Calculated properties

With HSE06, we obtain for In substituting for Ga in Cu2Ga2Se3Te (C2) (1 in 8) a calculated largest E$_g$ near the Fermi energy of 1.265 eV and a calculated occupied-unoccupied gap of 1.265 eV.

Calculations on the (001) surface of WRh4Pt4 (I4/mmm) (5.8 Å film) with r2SCAN yield a calculated electronic band gap of 0.00 eV.

Calculations on the (110) surface of RuSn4 (Ccce) (5.5 Å film) with r2SCAN yield a density of electronic states g(E) within roughly 0.2 eV on either side of the Fermi level of 0.586 states/eV per atom.

With r2SCAN, we obtain for Ag substituting for Hg in YHg3 (P63/mmc) (1 in 18) a ΔE$_{sub}$ of 0.18 eV.

With HSE06, we obtain for a (010)-cut slab of FePd$_5$ (≈11-Å-thick layer) a magnetic moment of 0.91 μ_B/atom.

With r2SCAN, we obtain for hafnium incorporated on the niobium sublattice in Cu$_4$NbRh (F$\bar{4}$3m, No. 216) (substitution level 1/4) a density of electronic states g(E) within roughly 0.4 eV on either side of the Fermi level of 0.427 states/eV per atom.

With optB88-vdW, we obtain for the IrPt$_8$(100) surface (I4/mmm, No. 139) (slab thickness = 8.3 Å) a work function of 5.63 eV.

Calculations on the AuIn$_4$IrSr$_2$(010) surface (Amm2, No. 38) (slab thickness = 11.2 Å) with r2SCAN+SOC yield a work function of 3.57 eV.

With PBEsol, we obtain for manganese incorporated on the palladium sublattice (site 2 of 2) in D024 Pd$_3$Ti (P6$_3$/mmc, No. 194) (substitution level 1/36) a density of electronic states g(E) within roughly 0.4 eV on either side of the Fermi level of 0.435 states/eV per atom, a spin polarization near E$_F$ of -25.68 %, a net spin magnetisation per cell of 2.184 μ_B and a maximum local spin moment of 2.946 μ_B.

Calculations on CoCrV$_4$ (P4/mmm, No. 123) with PBEsol yield a bulk modulus B$_0$ of 229 GPa.

Calculations on CuLi$_2$Sn$_2$ (I4$_1$/amd, No. 141) with rev-vdW-DF2 yield a calculated electronic band gap of 0.00 eV.

Calculations on the (001) surface of Zr2MoSi6 (C222) (6.7 Å film) with HISS+SOC yield a work function of 3.37 eV.

Calculations on the Cl$_6$PuRb$_2$(10$\bar{1}$0) surface (P$\bar{3}$m1, No. 164) (slab thickness = 18.8 Å) with HSE06 yield an E$_{vac}$ − E$_{VBM}$ of 7.13 eV.

Calculations on the (110) surface of Ta5W4Ru (P4/mmm) (9.0 Å film) with r2SCAN+SOC (remark: doubtful: it includes the strain energy of another functional's geometry) yield a surface energy γ of 3.09 J m-2.

With vdW-DF-cx, we obtain for IrMgP (Pnma, No. 62) a density of electronic states g(E) within roughly 0.4 eV on either side of the Fermi level of 0.324 states/eV per atom.

Calculations on iridium incorporated on the rhodium sublattice (site 2 of 2) in AgLa$_8$Rh$_5$ (I$\bar{4}$, No. 82) (substitution level 1/10) with r2SCAN+SOC yield a density of electronic states g(E) within roughly 0.4 eV on either side of the Fermi level of 0.603 states/eV per atom.

Calculations on a neutral vacancy on the nitrogen sublattice in AsNTi$_2$ (P6$_3$/mmc, No. 194) (32 atoms per supercell, pure elements as reference) with PBEsol yield an E$_f$ of 4.54 eV.

With HLE17, we obtain for Ca$_3$O$_8$V$_2$ (R$\bar{3}$m, No. 166) an electron effective mass of 3.02 m_0.

Calculations on CoRh$_5$Ti$_4$Zr$_2$ (I4/mmm, No. 139) with MACE-MPA-0 (machine-learned potential) yield a mean atomic volume of 15.7 Å³ per atom.

With PET-OMat-S (machine-learned potential), we obtain for a neutral vacancy on the magnesium sublattice (site 2 of 2) in ordered Mg$_{0.5}$Zn$_{0.5}$Se (Cm, No. 8) (biaxial ε$_∥$ = +0.8% in (10$\bar{1}$0) ({211} in cubic indices), 32 atoms/cell, μ$_i$ from the pure elements) an E$_f$ of 4.44 eV.

Calculations on a neutral vacancy on the hafnium sublattice (6-fold site) in Hf$_5$ScSi$_4$ (P4/m, No. 83) (40 atoms per supercell, pure elements as reference) with r2SCAN yield an E$_f$ of 3.76 eV.

Calculations on the Cu$_2$LaNi(001) surface (P$\bar{1}$, No. 2) (slab thickness = 6.0 Å) with HSE06 (remark: doubtful: it includes the strain energy of another functional's geometry) yield a surface energy γ of 1.18 J m-2.

With r2SCAN, we obtain for AuBrCa$_2$O$_2$ (R$\bar{3}$m, No. 166) (remark: doubtful) a hole eff. mass (directional harmonic avg.) of 7.324 m_0.

With LAK, we obtain for Cd$_2$Pb$_4$Se$_5$Te (P$\bar{3}$m1, No. 164) a hole eff. mass (directional harmonic avg.) of 0.253 m_0.